Computed values

We ran r2SCAN+rVV10 on the (010) surface of Hg3ZnS4 (Cm) (10.1 Å film) and found that its ionisation energy is 5.9 eV.
We ran HSE03 on orthorhombic Pt6Cu5Sb(001) surface (Immm) (d_slab = 17.8 Å) (remark: doubtful: it includes the strain energy of another functional's geometry) and found that its surface formation energy is 1.9 J/m2.
When a neutral Y vacancy in cubic YRh7 (Fm-3m) (yttrium-rich, 32 atoms/cell) is calculated with GGA-PBEsol, the formation energy E_f is 3.6 eV.
We ran HISS on tetragonal Ca2Pd4CuAs3 (P-4m2) and found that its D(E) averaged from about 0.4 eV below to about 0.4 eV above E_F is 0.355 states/eV per atom.
When orthorhombic CaMgC3 (Pmn2_1) is calculated with GGA-PBEsol, the relative permittivity ε_r (electronic contribution, averaged over directions) is 6.492 and the long-wavelength index of refraction (isotropic average) is 2.548.
We ran r²SCAN on a neutral Ga-on-Sb antisite (site 4 of 7) in In3Ga2Al2Sb7 (Cm) (42-atom cell, from the pure elements) (remark: doubtful) and found that its formation energy E_f is 1.9 eV.
When a neutral Si antisite on the Ge site in trigonal GeSiC (P-3m1) (24-atom supercell, referenced to the pure elements) is calculated with HSE (remark: doubtful: it includes the strain energy of another functional's geometry), the formation energy E_f is -0.4 eV.
When a neutral N vacancy (site 4 of 4) in Zr4VCN4 (P1) (30-atom cell) is calculated with GGA-PBEsol, the D(E) averaged from about 0.4 eV below to about 0.4 eV above E_F is 0.409 states/eV per atom.
We ran rev-vdW-DF2 on an ultrathin sheet of monoclinic MoReS4 (C2/m) (number of layers: 1) and found that its calculated E_gap is 0.0 eV.
When a Zn dopant on an Al site (next to 6 Cu) in monoclinic TiCu7Al5 (C2) (1/10 substitution) is calculated with r²SCAN, the substitution energy E_sub is 0.5 eV.
When a Cd dopant on an In site in orthorhombic Pd8In2Bi (Cmmm) (1/6 substitution) is calculated with r²SCAN, the cell length a is 5.696 angstrom, the b lattice parameter is 5.692 angstrom, the length of lattice vector c is 11.67 angstrom, the average bond length at the dopant site (12 nearest neighbors) is 2.837 angstrom and the relative change in volume per atom is -0.069 %.
When a neutral Ca interstitial in Ca2Au3InGa4 (P-4m2) (30-atom cell) is calculated with HISS, the D(E) averaged from about 0.4 eV below to about 0.4 eV above E_F is 0.304 states/eV per atom.
We ran GGA-PBEsol on hexagonal VNi3 (P6_3/mmc) (remark: without LO-TO splitting) and found that its highest Γ-point phonon frequency is 307 cm⁻¹.
We ran PET-OMAD-S (machine-learned potential) on hexagonal InAl2C(10-10) surface (P6_3/mmc) (d_slab = 10.8 Å) and found that its surface formation energy is 1.2 J/m2.
When hexagonal Ti4SiC2Sb (P-6m2) is calculated with optPBE-vdW (remark: doubtful: it includes the strain energy of another functional's geometry), the heat of formation is -0.8 eV per atom.
We ran r2SCAN+D3(BJ) on a neutral He interstitial defect in trigonal barium cuprate (BaCuO2) (P3_121) (36-atom supercell, referenced to the pure elements) and found that its formation energy E_f is 0.5 eV.
When an As dopant on a Te site (next to 2 Cd and 2 Zn) in orthorhombic ordered Cd0.75Zn0.25S0.5Te0.5 (Pmm2) (1/8 substitution) is calculated with GGA-PBEsol, the substitution energy E_sub is 1.2 eV.
We ran HSE on tetragonal Ta4Rh5 (I4/mmm) and found that its calculated E_gap is 0.0 eV.
When monoclinic SrLaCuSe3(010) surface (P2_1/m) (d_slab = 6.2 Å) is calculated with GGA-PBEsol, the conduction band minimum below the vacuum level is 3.2 eV.
We ran r²SCAN on monoclinic Ag5Al6(001) surface (C2/m) (d_slab = 13.3 Å) and found that its surface formation energy is 1.2 J/m2.
We ran r²SCAN on monoclinic YGaI4 (C2/m) and found that its hole effective mass (harmonic mean over directions) is 0.514 m_e.
When a neutral Cu vacancy in cubic PtPd6Cu (Fm-3m) (32-site supercell) is calculated with r²SCAN, the D(E) averaged from about 0.4 eV below to about 0.4 eV above E_F is 1.322 states/eV per atom.
When orthorhombic Sc2NiPtSe7 (Imma) is calculated with PET-OMat-S (machine-learned potential), the heat of formation is -0.8 eV per atom.
We ran GGA-PBEsol on monoclinic Na2H2Cl3F (Pm) and found that its atomic volume is 19 Å3/atom.
When trigonal Fe7Co2(0001) surface (P-3m1) (d_slab = 21.8 Å) is calculated with DFT-LDA (remark: doubtful: it includes the strain energy of another functional's geometry), the surface formation energy is 3.4 J/m2.
When Cr2MoVN4 (P-6m2) is calculated with optB88-vdW, the D(E) averaged from about 0.4 eV below to about 0.4 eV above E_F is 0.521 states/eV per atom.
When hexagonal ScNi2Sb (P6_3/mmc) is calculated with r2SCAN+rVV10, the atomic volume is 16 Å3/atom.
When tetragonal MnCu4S5 (I-4) is calculated with vdW-DF2, the magnetization M is 0.1 μB/atom.
When an In dopant on an Al site in monoclinic CaAu8Al4 (C2/m) (1/8 substitution) is calculated with AM05, the D(E) averaged from about 0.4 eV below to about 0.4 eV above E_F is 0.326 states/eV per atom.
When orthorhombic Ti6MoCo5(010) surface (Cmmm) (d_slab = 18.8 Å) is calculated with GGA-PBEsol, the D(E) averaged from about 0.2 eV below to about 0.2 eV above E_F is 0.833 states/eV per atom.
We ran DD-PBE0 on an Al dopant on a Ge site in tetragonal Cs2GeF2Cl4 (I4/mmm) (1/4 substitution) and found that its maximum spin magnetic moment on a single atom is 0.186 μ_B.
When tetragonal Fe4Co3PtNi2(110) surface (P4mm) (d_slab = 6.0 Å) is calculated with EAM (force field), the surface formation energy is 1.9 J/m2.